Computed values

1. Li$_{2}$YScSe$_{4}$ (P2/m): BLYP calculated band gap 1.5 eV